Computed values

Ru(0001), with a full layer of H in fcc hollows, surface Ru atom (bonded to 2 H and 9 Ru, and to F of the adsorbate; level with the adsorbate-free surface's top heavy atom; one of 3 alike) beside reacted XeF2 (split into Xe (with no bond to the surface), F (on Ru) and HF (with H from the slab, with no bond to the surface)), coverage 0.99 per nm²; RPBE ΔSCF on r2SCAN+rVV10 geometries (remark: its lab check passed, but had no case like this; other products may be lower); Ru 3d5/2 core-level binding energy (CLBE, Fermi-level reference, aligned to one measured peak): 279.90 eV; ruthenium 3d5/2 core-electron binding energy shift (ΔCEBE) from the same level in the substrate: -0.09 eV